Calculated properties

[DD-r²SCANH with spin-orbit coupling] tetragonal ordered In0.5Al0.5Sb in P-4m2, #115: smallest vertical gap relative to the band gap Eg, both from DD-r2SCANH = 0.02 eV
[DD-r²SCANH with spin-orbit coupling] monoclinic BiNbO4 in Cc, #9: smallest vertical gap relative to the band gap Eg, both from DD-r2SCANH = 0.18 eV
[DD-r²SCANH with spin-orbit coupling] tetragonal LiBaCuGeSe4 in I-4, #82: smallest vertical gap relative to the band gap Eg, both from DD-r2SCANH = 0.00 eV
[DD-r²SCANH with spin-orbit coupling] PdS2O7 in Cmcm: smallest vertical gap relative to the band gap Eg, both from DD-r2SCANH = 0.00 eV
[DD-r²SCANH with spin-orbit coupling] Sr2Be3Sc2SiO10 in R3m: smallest vertical gap relative to the band gap Eg, both from DD-r2SCANH = 0.02 eV
[DD-r²SCANH with spin-orbit coupling] stibnite Sb2S3 in Pnma: smallest vertical gap relative to the band gap Eg, both from DD-r2SCANH = 0.09 eV
[DD-r²SCANH] tetragonal HoOBr in P4/nmm, #129 (remark: 4f levels left out): smallest vertical gap relative to the band gap Eg, both from DD-r2SCANH = 0.00 eV
[DD-r²SCANH with spin-orbit coupling] orthorhombic perovskite BaZrS3: smallest vertical gap relative to the band gap Eg, both from DD-r2SCANH = 0.00 eV